When a missing fluorine atom (V_F) in α-CaF2 (charge +1, atom: Ca with 7 F at 2.25 to 2.31 Å, 2.5 Å from the defect) is calculated with PBEsol ΔSCF on r2SCAN geometries (remark: such values missed their lab check, which had only other elements), the Ca 2p core-level shift (CLS) referenced to the ideal bulk crystal is 0.42 eV.